Calculated properties

compound; space group; method; calculated band gap [eV]
Cs₂Rb₂KCuBi₂; R3̄m; HSE06 hybrid DFT; 0.78
La4NiPdN4; Cmmm; PBEsol+DMFT; 0.00